formula  space group  case  theory  remark  result  measured
ScInSi2O7  C2  N substituting for O (site 3 of 4), 4.76% N  vdW-DF  -  total spin moment m_s of the cell 1 μB; maximum site-projected spin moment 0.763 μB  -
rutile-type VF2  -  neutral vanadium vacancy defect (Va_{V}), 24-atom cell, F-rich growth conditions  DFT (PBE)  -  E_f -8.25 eV  -
PtNiAl3  P3m1  (11-20) surface, 8.2 Å film  DFT (LDA)  doubtful: it includes the strain energy of another functional's geometry  surface energy γ 1.78 J m-2  -
monoclinic PdTiSi2  P2_1/m  (010) slab, slab thickness = 5.3 Å  DFT (PBE)  -  electron work function 4.35 eV  -
tetragonal NbVO4  I4_1md  -  DFT (r2SCAN)  -  maximum site-projected spin moment 1.467 μB  -
pyrite-type SiP2  Pa-3  neutral boron in an interstitial position (B_{i}), 24 atoms per supercell  SCAN  -  electronic density of states near the Fermi level (within about 0.4 eV) 0.088 states/eV per atom  -
trigonal PtSeTe  P-3m1  (10-10) slab, slab thickness = 17.0 Å  PW91  -  electronic density of states near the Fermi level (within about 0.2 eV) 0.429 states/eV per atom  -
orthorhombic Nb3AsP2  Imm2  -  AM05  -  theoretical VBM–CBM gap 0.00 eV  -
orthorhombic TlI  Cmcm  -  HSE06@PBE  -  theoretical E_g (direct) 2.527 eV  band gap 2.8 eV
monoclinic ordered Sb2Se1.5Te1.5  P2/m  atomically thin sheet, 2-layer slab  HSE03  -  theoretical VBM–CBM gap 0.40 eV  bulk Sb2Se1.5Te1.5 (alloy): optical gap 0.09 eV (optical properties)
trigonal Zn6S5Se  P3m1  cadmium-on-zinc substitution (Cd_{Zn}) (site 2 of 6), on 1 of 18 sublattice sites  DFT (PBE)  -  length of lattice vector a 3.897 angstrom; lattice constant c 19.13 angstrom; average distance from the dopant site to its 4 nearest neighbors 2.530 angstrom; relative variation of the volume per atom 1.504 %  -
monoclinic AlCuAg2  Cm  -  PET-OMat-S (machine-learned potential)  -  average volume per atom 15.5 A^3/atom  -